Computed values

compound  case  functional  e²qQ/h (⁹¹Zr) [MHz]  integrated spin magnetization in the atom's Voronoi volume [electrons]
m-ZrO₂  (Ga_{Zr}–N_{O}) defect complex, charge +3, spin 1/2, on the O site with 3 Zr at a mean 2.09 Å, about C1 symmetry, nucleus: Zr with 6 O at 2.00 to 2.29 Å and 1 N at 2.79 Å, 2.79 Å from the atom with the most spin  PBEsol on HSE06 geometries  56.2  0.025